Crystal  System  Method  Remark  Highest occupied electronic level measured from that of the polar Pca2_1 structure, with energies lined up at the anions [eV]  Conduction band minimum relative to that of the polar Pca21 phase (aligned at the anions) [eV]
monoclinic (P21/c) ZrO2 with Ga on 12.5% of the cation sites and Ta on 12.5% of the cation sites  stress-free, one quasi-random Zr24Ga4Ta4O64 cell  HSE06 on r2SCAN+rVV10 geometries  not checked against measurements  -0.01  -0.30